Simulation summary

r²SCAN+rVV10 run on K2S4SrZn2 in C2/m, no. 12, neutral K monovacancy (V_K), 27-atom supercell (remark: doubtful: the moment doesn't fit the electron count, so bands are partly filled on this k-mesh) finished: cell spin magnetic moment = 0.549 μ_B, largest single-site spin moment (m_max) = 0.070 μ_B
rVV10 run on HfS4Se2Zr2 in P3m1, no. 156, substitutional Lu impurity at the Hf site (Lu_Hf), substituted fraction x = 1/4 (remark: doubtful) finished: cell spin magnetic moment = 0.289 μ_B, largest single-site spin moment (m_max) = 0.022 μ_B
r²SCAN+rVV10 run on Cd2MgTe4Zn in Pmm2, no. 25, neutral Mg monovacancy (V_Mg), 32-atom supercell (remark: doubtful: the moment doesn't fit the electron count, so bands are partly filled on this k-mesh) finished: cell spin magnetic moment = 0.889 μ_B, largest single-site spin moment (m_max) = 0.119 μ_B
r²SCAN run on OS2Y2 in P21/c, no. 14, substitutional P impurity at the S site (P_S) (5-fold site), substituted fraction x = 1/16 finished: cell spin magnetic moment = 1 μ_B, largest single-site spin moment (m_max) = 0.519 μ_B
PBEsol run on Ba5Nb4O15 in P-3m1, Re substituting for Nb (6-fold site), 1 in 4 (remark: doubtful: the moment doesn't fit the electron count, so bands are partly filled on this k-mesh) finished: cell spin magnetic moment = 1.6 μ_B, largest single-site spin moment (m_max) = 0.693 μ_B
r²SCAN+rVV10 run on InIrRhTi in I-4m2, no. 119, substitutional Mo impurity at the Ti site (Mo_Ti), substituted fraction x = 1/8 (remark: doubtful) finished: cell spin magnetic moment = 1.294 μ_B
r²SCAN run on Al8P5Sb3 in Amm2, no. 38, neutral Sb monovacancy (V_Sb) (site 1 of 2), 32-atom supercell finished: cell spin magnetic moment = 1 μ_B, largest single-site spin moment (m_max) = 0.127 μ_B
DD-RSH-CAM run on Al2AsP in P1, no. 1, neutral P monovacancy (V_P) (site 3 of 4), 32-atom supercell (remark: doubtful) finished: cell spin magnetic moment = 0.250 μ_B, largest single-site spin moment (m_max) = 0.049 μ_B
BLYP run on La2LuO6Y in R3, no. 146, neutral La monovacancy (V_La) (site 1 of 2), 30-atom supercell finished: cell spin magnetic moment = 2.994 μ_B, largest single-site spin moment (m_max) = 0.437 μ_B
r²SCAN-L run on AlFeO4 in I41md, no. 109, neutral Al monovacancy (V_Al), 36-atom supercell (remark: not the ground state; doubtful: the moment doesn't fit the electron count, so bands are partly filled on this k-mesh) finished: cell spin magnetic moment = 19.6 μ_B, largest single-site spin moment (m_max) = 2.035 μ_B
GAM run on Mo2Te8VW in P3m1, no. 156, neutral Te monovacancy (v_Te) (site 6 of 8), 36-atom supercell finished: cell spin magnetic moment = 5.001 μ_B, largest single-site spin moment (m_max) = 1.883 μ_B
vdW-DF run on Cu2GeMnS4 in Pmn21, no. 31, neutral antisite Ge on the Mn sublattice (Ge_Mn), 32-atom supercell finished: cell spin magnetic moment = 15 μ_B, largest single-site spin moment (m_max) = 4.282 μ_B
r²SCAN run on CdZn6O7 in C2, N substituting for O (site 1 of 4), 14.3% N finished: cell spin magnetic moment = 1 μ_B, largest single-site spin moment (m_max) = 0.556 μ_B
AM05 run on hexagonal CdS, substitutional Zr impurity at the Cd site (Zr_Cd), substituted fraction x = 1/18 (remark: doubtful: the moment doesn't fit the electron count, so bands are partly filled on this k-mesh) finished: cell spin magnetic moment = 1.747 μ_B, largest single-site spin moment (m_max) = 0.854 μ_B
PBEsol run on La3O3S in R-3, no. 148, neutral Cu interstitial defect (Cu_i), 28-atom supercell (remark: doubtful: the moment doesn't fit the electron count, so bands are partly filled on this k-mesh) finished: cell spin magnetic moment = 0.875 μ_B, largest single-site spin moment (m_max) = 0.151 μ_B
PBEsol run on Ba3Sb2P in P-62m, Sn substituting for Sb, 25% Sn (remark: doubtful: the moment doesn't fit the electron count, so bands are partly filled on this k-mesh) finished: cell spin magnetic moment = 0.888 μ_B, largest single-site spin moment (m_max) = 0.187 μ_B
TASK run on OII-HfO2, substitutional Re impurity at the Hf site (Re_Hf), substituted fraction x = 1/8 finished: cell spin magnetic moment = 3 μ_B, largest single-site spin moment (m_max) = 2.702 μ_B
PBEsol run on Hf2Se6Sn, substitutional vanadium impurity at the Sn site in a sheet, substituted fraction x = 1/4 (remark: doubtful: the moment doesn't fit the electron count, so bands are partly filled on this k-mesh) finished: cell spin magnetic moment = 1.123 μ_B, largest single-site spin moment (m_max) = 1.221 μ_B
HSE12s run on FeO6Sc2Sr in R-3, no. 148, neutral Sc monovacancy (V_Sc), 30-atom supercell finished: cell spin magnetic moment = 9 μ_B, largest single-site spin moment (m_max) = 3.170 μ_B
PBEsol run on CdGa2O6Si in P-3m1, no. 164, neutral antisite Ga on the Si sublattice (Ga_Si), 40-atom supercell (remark: doubtful) finished: cell spin magnetic moment = 0.903 μ_B
r²SCAN+D3(BJ)-ATM run on monoclinic InNbO4, substitutional Cd impurity at the In site (Cd_In), substituted fraction x = 1/4 finished: cell spin magnetic moment = 1 μ_B, largest single-site spin moment (m_max) = 0.155 μ_B
BEEF-vdW run on MnS6Te2 in C2/m, no. 12, neutral S monovacancy (V_S) (next to 1 Mn), 27-atom supercell finished: cell spin magnetic moment = 8.999 μ_B, largest single-site spin moment (m_max) = 3.488 μ_B
r²SCAN run on I4Li2Mg in Cmmm, no. 65, substitutional Se impurity at the I site (Se_I) (5-fold site), substituted fraction x = 1/16 finished: cell spin magnetic moment = 1 μ_B
r²SCAN run on antiferrodistortive O3SrTi, substitutional Rh impurity at the Sr site (Rh_Sr), substituted fraction x = 1/8 finished: cell spin magnetic moment = 3 μ_B, largest single-site spin moment (m_max) = 2.282 μ_B
r²SCAN+rVV10 run on In2Na2S6Si in Cc, no. 9, substitutional B impurity at the Si site (B_Si), substituted fraction x = 1/4 finished: cell spin magnetic moment = 1 μ_B, largest single-site spin moment (m_max) = 0.267 μ_B
r²SCAN+rVV10 run on Mo3Se8V in P-6m2, no. 187, neutral Mo monovacancy (v_Mo) (site 2 of 2), 36-atom supercell (remark: doubtful) finished: cell spin magnetic moment = 5.29 μ_B
r²SCANh run on 8H-SZn, substitutional I impurity at the S site (I_S) (site 4 of 4), dopant: I, 12.5% (remark: doubtful) finished: cell spin magnetic moment = 0.250 μ_B, largest single-site spin moment (m_max) = 0.055 μ_B
PBEsol run on scheelite-type CaMoO4 in I41/a, Al substituting for Mo, 25% Al finished: cell spin magnetic moment = 3 μ_B, largest single-site spin moment (m_max) = 0.543 μ_B
r²SCAN+D3(BJ) run on AgBiP2S6 in P-1, no. 2, substitutional Zr impurity at the Bi site (Zr_Bi), substituted fraction x = 1/4 finished: cell spin magnetic moment = 1 μ_B, largest single-site spin moment (m_max) = 0.517 μ_B
r²SCAN+D3(BJ) run on Mo2S5Te3W2 in P3m1, no. 156, substitutional Bi impurity at the Te site (Bi_Te) (site 3 of 3), substituted fraction x = 1/9 (remark: doubtful: the moment doesn't fit the electron count, so bands are partly filled on this k-mesh) finished: cell spin magnetic moment = 0.532 μ_B, largest single-site spin moment (m_max) = 0.115 μ_B
r²SCAN+D3(BJ) run on Ba6S5Te in C2/m, no. 12, neutral Ba monovacancy (V_Ba) (site 2 of 2), 36-atom supercell finished: cell spin magnetic moment = 1.912 μ_B, largest single-site spin moment (m_max) = 0.556 μ_B
HLE16 run on Al6InN8Sc in P3m1, no. 156, neutral N monovacancy (V_N) (site 1 of 8), 64-atom supercell (remark: doubtful) finished: cell spin magnetic moment = 1.007 μ_B